Pd<sub>4</sub>InGa<sub>5</sub> intermetallic (space group Cm, no. 8) by DFT-r2SCAN → average distance from In to its 6 nearest neighbors 2.772 Å, average distance from Ga to its 6 nearest neighbors 2.660 Å
aluminum indium gallium telluride (AlInGaTe<sub>3</sub>) (space group C2/m, no. 12) by DFT-r2SCAN → average distance from In to its 6 nearest neighbors 3.080 Å, average distance from Al to its 6 nearest neighbors 2.913 Å
indium gallium vanadium oxide (In<sub>3</sub>GaV<sub>4</sub>O<sub>16</sub>) (space group C2, no. 5) by DFT-HSE06 → average distance from In to its 6 nearest neighbors 2.166 Å, average distance from Ga to its 6 nearest neighbors 2.067 Å
silver indium gallium selenide (Ag<sub>3</sub>InGa<sub>2</sub>Se<sub>6</sub>) (space group C2/m, no. 12) by DFT-PBEsol → average distance from In to its 6 nearest neighbors 2.767 Å, average distance from Ga to its 6 nearest neighbors 2.643 Å
indium gallium aluminum arsenide (InGa<sub>2</sub>Al<sub>2</sub>As<sub>5</sub>) (space group Cm, no. 8) by DFT-r2SCAN → average distance from In to its 6 nearest neighbors 2.809 Å, average distance from Ga to its 6 nearest neighbors 2.693 Å
InGaSb<sub>2</sub>Se<sub>2</sub>Te<sub>4</sub> (space group Pm, no. 6) by rev-vdW-DF2 → average distance from In to its 6 nearest neighbors 2.971 Å, average distance from Ga to its 6 nearest neighbors 2.938 Å
aluminum indium vanadium oxide (AlInV<sub>2</sub>O<sub>8</sub>) (space group C2/m, no. 12) by DFT-r2SCAN → average distance from In to its 6 nearest neighbors 2.178 Å, average distance from Al to its 6 nearest neighbors 1.908 Å